Simulation summary

* solid Hf(C11H20N3)(iPr-guan)(NMe2)2 (C11H20N3 has SMILES CC(C)(C)n1ccn(C(C)(C)C)c1=[N-]), molecular crystal, space group P212121, 4 formula units per primitive cell, hypothetical packing copied from the Ti analogue: rev-vdW-DF2 mean Hf-N bond length 2.131 Å, shortest intermolecular H-H contact 2.08 Å, shortest intermolecular C-H contact 2.74 Å, shortest intermolecular C-C contact 3.37 Å